Li1 Lu3 Na2 S6 (C2/m); WC (remark: doubtful: it includes the strain energy of another functional's geometry); ΔE_mix vs. R-3m LiLuS2 and R-3m NaLuS2 9.795 meV per atom
Al4 Ti3 W1 (C2/m); HISS; density of electronic states g(E) within roughly 0.2 eV on either side of the Fermi level 0.435 states/eV per atom
Bi1 I6 In1 Rb2 (R3); DSH; theoretical band gap 1.32 eV
rutile stannic oxide, -1% uniaxial strain along [001]; GGA-PBEsol; lowest zone-center optical phonon frequency (negative if imaginary) 99.35 1/cm
Ba2 Ga4 In1 Mg1 Zn2 (C222); r²SCAN; lowest zone-center optical phonon frequency (negative if imaginary) 53.88 1/cm
Al3 Co2 Ru1 (P4/mmm); r²SCAN; K_0 203 GPa
orthorhombic lanthanum indium oxide (Pnma); GGA-PBEsol (remark: without LO-TO splitting); top zone-centre optical mode 589 1/cm
Al3 Ca1 Fe2 (P4/mmm); rev-vdW-DF2; density of electronic states g(E) within roughly 0.2 eV on either side of the Fermi level 0.932 states/eV per atom; spin polarization around the Fermi energy -55.86 %; largest local magnetic moment (spin contribution) 0.543 μ_B
K2 Pd1 S2 (Cmc2_1); HSEsol; V/N 24.2 Å³ per atom
Ge1 Pt1 Si1 (Imm2); HSE; theoretical band gap 0.00 eV
Ge1 Hf4 Si1 (I422); r2SCAN+rVV10; density of electronic states g(E) within roughly 0.2 eV on either side of the Fermi level 0.363 states/eV per atom
Cd3HgSSeTe2 (Amm2); PET-OMAD-S (machine-learned potential); V/N 30.3 Å³ per atom
Ba3WO6 (tribarium tungstate) (C2/m); r²SCAN; average high-frequency dielectric constant 4.196; direction-averaged n(0) 2.049
Ag8 In3 Sn1 (Imm2); r2SCAN+SOC; density of electronic states g(E) within roughly 0.4 eV on either side of the Fermi level 0.265 states/eV per atom
SrAg2S2 (P-3m1); vdW-DF3-opt1; G_H 25.86 GPa; Young's modulus (Voigt–Reuss–Hill average) 68.60 GPa; single-crystal elastic constant C11 107.5 GPa; single-crystal elastic constant C12 47.21 GPa; single-crystal elastic constant C13 45.96 GPa
Hf1 N6 Ti4 Zr1 (P4/mmm); HSE; density of electronic states g(E) within roughly 0.4 eV on either side of the Fermi level 0.298 states/eV per atom